First-principles data

Q: What does r2SCAN+rVV10 give for the reaction ZnEt* → Zn* + Et* (further dissociation; following ZnEt2 → ZnEt* + Et*; the grafted Zn is bonded to three Rh of the surface) on clean (111) surface of Rh (0.99 nm² surface cell) (remark: r2SCAN+rVV10's magnetism here may be an artefact)?
A: The TS bond length of the Zn–C bond that is cleaved is 2.70 angstrom and the lower bound on ν_imag at the transition state is 53 cm^-1.